{"formula": "ordered Sc3.5Ga1.5N(110)", "sg": "Cmmm", "case": "half a plane of Ga termination above Sc and Ga", "xc": "r²SCAN", "average surface stress (fxx + fyy)/2 (positive in tension) [N/m]": 1.5}
{"formula": "chalcopyrite-type zinc tin antimonide", "case": "neutral V_Zn, Zn-rich", "xc": "r²SCAN+rVV10", "defect formation energy without geometry optimisation [eV]": 1.81, "change in net magnetisation [μB]": 0.0}
{"formula": "Mg2Al2Se5", "sg": "P-3m1", "case": "V_Mg", "xc": "HSE", "(−/2−) charge transition level above the VBM [eV]": 0.77, "(−/2−) charge transition level below the CBM [eV]": 1.36}
{"formula": "RuSi4P4", "sg": "P1", "case": "self-trapped electron", "xc": "r²SCAN", "remark": "no self-trapped carrier was found", "energy gain of the trapped state over the delocalized state [eV]": 0.00}